Simulation summary

B1WC gives orthorhombic Na2MgZnSbAs [Pmm2, orthorhombic] a calculated bandgap energy of 0.92 eV.
DFT-PBEsol predicts that cubic TaZrMn4 [F-43m, cubic] has a magnetic moment of 0.46 μB per atom.
PET-MAD-S 1.6 (machine-learned potential) gives rhombohedral CsNa2P [R-3m, rhombohedral] (remark: without LO-TO splitting) an ω_max(Γ) of 237 1/cm.
SOGGA gives tetragonal W2CuPt [P4/mmm, tetragonal] a polarization-averaged intraband plasma energy of 6.350 eV, an intraband plasma energy for polarisation parallel to the basal plane of 6.591 eV, an intraband plasma energy for polarisation parallel to the c axis of 5.839 eV, a directionally averaged resistivity–mean free path product of 6.972 10⁻¹⁶ Ω m², a basal-plane ρλ of 6.449 10⁻¹⁶ Ω m² and a c-axis resistivity–mean free path product of 8.324 10⁻¹⁶ Ω m².
PET-OMat-S (machine-learned potential) gives orthorhombic AuPd2Al4 [Cmmm, orthorhombic] a lowest ω_opt(Γ) (< 0 if imaginary) of 71.80 1/cm.
r2SCAN+SOC predicts that tetragonal MnS [I-4m2, tetragonal] has a largest local spin magnetic moment μ_spin of 4.326 Bohr magnetons and a largest absolute orbital contribution to an atom's magnetic moment of 0.001 Bohr magnetons. When MnS (α, Fm-3m) is measured, the ordered moment is 5 μB (for Mn, 4.2 K).
DFT (r2SCAN) predicts that tetragonal GdNbO4 [I4_1/amd, tetragonal] (using the GdVO4 cell parameters) (remark: without LO-TO splitting) has an ω_max(Γ) of 972 1/cm.
MACE-MPA-0 (machine-learned potential) predicts that rhombohedral V2InN [R-3m, rhombohedral] has a lowest ω_opt(Γ) (< 0 if imaginary) of 57.71 1/cm.